Computed values

Q: What does r2SCAN+rVV10//rev-vdW-DF2 give for the reaction MoH2Cp2* → MoH2(Cp)* + (Cp)* on Mo(110) precovered with 11.4 O per nm² (lateral cell area: 1.75 nm²) (remark: the same calculation in rev-vdW-DF2 missed its lab check on clean surfaces' barriers; the layer has a lower arrangement that the search missed; the barrier may be far too high, as the path may not begin at the reactant's lowest pose; the clean surface was searched harder than the layer; it binds differently on the clean surface)?
A: The E_TS(covered) − E_TS(clean), both relative to the gas phase is 4.38 eV.

Task: estimate the PBEsol result for the band of the Ge-Cl stretch of Cl bonded to Ge (one mode per cell) at the reacting site before the step H* + Cl* → HCl(g) (at the two atoms of one dimer (Si-H and Ge-Cl)) on otherwise unpassivated Si(001)-2×1 surface (A_cell = 2.4 nm²).
Answer: harmonic frequency 373 cm^-1